DFT results

compound, case, functional, remark, harmonic wavenumber [cm-1]
(101) surface of α-cristobalite SiO2 with 4.9 Q³ silanols/nm², "band of the O-C stretch of CH3 bonded to O (one mode per cell) at the reacting site after the step O-H* + SiMe3(OMe) → O-SiMe2(OMe)* + CH4, 1.6 nm² supercell", r2SCAN+rVV10, such values missed their lab check in r2SCAN+rVV10; the product may have lower forms, 1060